Calculated properties

strontium fluorapatite (Sr5(PO4)3F); r2SCAN; m_h* (ab plane): 22 m₀; hole effective mass along the c axis: 6.6 m₀
monoclinic Tc2O5F4 (P2_1/c); r2SCAN+rVV10; effective mass of holes at 3° to the ab-plane normal: 34 m₀
monoclinic ReF5 (C2/c); r2SCAN+rVV10; hole mass m_h at 2 degrees from [10−1]: 7.5 m₀; hole mass m_h at 16 degrees from [101]: 16 m₀; m*_h,b: 34 m₀
monoclinic Sr3CaHf4O12 (Pm); r2SCAN; [10−1] hole mass: 2.9 m₀; m*_h,b: 3.9 m₀; [101] hole mass: 5.5 m₀